Simulation summary

Compound  Case  Method  Remark  Result
methylated amorphous SiO2 (a model of SiOCH), with 2.8 Si-CH3 and 1.4 OH per nm², carrying the product of O-H* + WCl5 → O-WCl4* + HCl  reaction WCl4* + H2 → WHCl3* + HCl, 1.45 nm² cell  r²SCAN+rVV10  one patch of a glass that a learned potential made; the reference surface relaxed to a lower form; the slab may have a lower form  H-Cl distance at the transition state (a bond that the reaction forms) 1.43 Å; W-H distance at the transition state (a bond that the reaction forms) 1.77 Å; H-H distance at the transition state (a bond that the reaction breaks) 1.14 Å; W-Cl distance at the transition state (a bond that the reaction breaks) 2.80 Å; lower bound on the transition state's imaginary frequency 98 cm-1; zero-point correction to the transition-state energy (relative to the separated reactants) 0.11 eV
TiN(111), with a full layer of O in the places of the next N, and H on one O in three, carrying the product of O-H* + MoOCl4 → O-MoOCl3* + HCl  reaction MoOCl3* + H2 → MoHOCl2* + HCl, 0.93 nm² cell  r²SCAN+rVV10  the precursor's own reaction is doubtful; the reference surface relaxed to a lower form  H-Cl distance at the transition state (a bond that the reaction forms) 1.56 Å; Mo-H distance at the transition state (a bond that the reaction forms) 1.81 Å; H-H distance at the transition state (a bond that the reaction breaks) 1.01 Å; Mo-Cl distance at the transition state (a bond that the reaction breaks) 3.03 Å; lower bound on the transition state's imaginary frequency 257 cm-1; zero-point correction to the transition-state energy (relative to the separated reactants) 0.09 eV
GaN(0001), with OH on three in four of the top Ga atoms and H2O on the rest  reaction O-H* + MoO2Cl2 → O-MoO2Cl* + HCl, 1.05 nm² cell  r²SCAN+rVV10  other bonds change too; the polar slab has an unscreened field; the slab has a lower form  H-Cl distance at the transition state (a bond that the reaction forms) 1.44 Å; Mo-O distance at the transition state (a bond that the reaction forms) 1.96 Å; O-H distance at the transition state (a bond that the reaction breaks) 1.37 Å; Mo-Cl distance at the transition state (a bond that the reaction breaks) 3.29 Å; lower bound on the transition state's imaginary frequency 349 cm-1; zero-point correction to the transition-state energy (relative to the separated reactants) -0.10 eV